Calculated properties

Calculations on orthorhombic Zn₂MgO₃ [No. 44] (ε_[001] = +1.2%, uniaxial) with PBEsol yield an a-axis length of 3.222 Å, a length of lattice vector b of 9.626 Å, a c lattice constant of 4.590 Å, a theoretical density of 4.737 g cm⁻³, a mean nearest-neighbor separation of 1.970 Å and a min. O–1NN distance of 1.963 Å. Calculations on MgCoSn4 [I4/mcm] with PBE yield an a-axis length of 6.712 Å and a c lattice constant of 11.80 Å. Calculations on IrCo2Al [Immm] with PBEsol yield an a-axis length of 2.832 Å, a length of lattice vector b of 4.096 Å, a c lattice constant of 8.331 Å, a theoretical density of 11.58 g cm⁻³, a mean nearest-neighbor separation of 2.468 Å and a min. Al–1NN distance of 2.461 Å. Calculations on orthorhombic Ag₃As [No. 25] ((001) biaxial strain, ε = +1%) with r2SCAN yield an a-axis length of 3.018 Å, a length of lattice vector b of 4.740 Å, a c lattice constant of 5.035 Å, a theoretical density of 9.189 g cm⁻³, a mean nearest-neighbor separation of 2.889 Å and a min. As–1NN distance of 2.882 Å. With PBEsol, we obtain for Si7C4Ge3 [Imm2] (-3% biaxial strain in the (001) plane) an a-axis length of 3.191 Å, a length of lattice vector b of 23.25 Å, a c lattice constant of 5.106 Å, a theoretical density of 4.056 g cm⁻³, a mean nearest-neighbor separation of 1.993 Å and a min. Ge–1NN distance of 2.288 Å. With PBE, we obtain for orthorhombic Ga₄CoHo [No. 63] an a-axis length of 4.113 Å, a length of lattice vector b of 15.43 Å and a c lattice constant of 6.463 Å. Calculations on Sn2GeSi2 [R3m] (-2% biaxial strain in the (0001) plane) with PBEsol yield an a-axis length of 4.110 Å, a c lattice constant of 51.94 Å, a theoretical density of 4.803 g cm⁻³, a mean nearest-neighbor separation of 2.504 Å, a min. Ge–1NN distance of 2.380 Å and a longest center-to-vertex distance in the Ge coordination polyhedron of 2.652 Å. Calculations on orthorhombic Ti₃HfN₄ [No. 65] with PBE yield an a-axis length of 6.116 Å, a length of lattice vector b of 8.667 Å, a c lattice constant of 3.071 Å, a theoretical density of 7.714 g cm⁻³ and a mean nearest-neighbor separation of 2.152 Å.